DFT results

formula  symmetry  case  method  result
Ag1 I3 K1 Li1  Pmm2  neutral antisite potassium on the silver sublattice, 24-atom cell, from the pure elements  PBEsol  energy of formation -1.92 eV
Al1 Ga4 In3 P8  Pm  silicon on the gallium site (site 2 of 4), 1 in 8  SevenNet-0 (machine-learned potential)  substitution energy E_sub 0.57 eV
HfZrN2  P-6m2  (11-20) surface, 7.9 Å film  r²SCAN  DOS within ~0.2 eV of E_F 0.457 states/eV per atom
RuPdGe2  P21  (100) surface, 14.7 Å film  PBE  surface energy per unit area 0.88 J/m^2